DFT results

| Formula | System | Method | Remark | Result |
|---|---|---|---|---|
| amorphous HfO2 on amorphous InGaZn4O7 | O atom (bonded to 2 Zn at 1.95 to 1.97 Å and 1 Hf at 2.06 Å; 3.1 Å from the defect's centre; 0.5 Å into the amorphous InGaZn4O7 from the interface) at an O vacancy (charge 0; 2.7 Å into the amorphous InGaZn4O7 from the interface) in a stack | HSE06 ΔSCF | atoms' shifts narrowly missed their lab check; one small model of the interface | O 1s core-level shift with respect to the mean binding energy in the interior of a-InGaZn4O7 without the defect -0.34 eV |
| SiH3OC(CF3)(CHC(CF3)(O))* on Rh(100) | - | r²SCAN+rVV10//rev-vdW-DF2 | the same calculation in rev-vdW-DF2 missed its lab check on binding energies; some starts fell apart, so it may be short-lived | ΔG_ads (harmonic approximation, 200 °C, 10 Pa) -1.86 eV; ΔG_ads (harmonic approximation, 300 °C, 10 Pa) -1.54 eV; ΔG_ads (harmonic approximation, 400 °C, 10 Pa) -1.22 eV |